EuAg5(10-11) surface (P6/mmm), outermost layer a half-occupied layer of Ag, subsurface Ag and EuAg2 / r2SCAN / work function 3.89 eV
Pt2Al0.75In2.25 (P-3m1), random-alloy phase / r2SCAN / volume 19.2 Å³/atom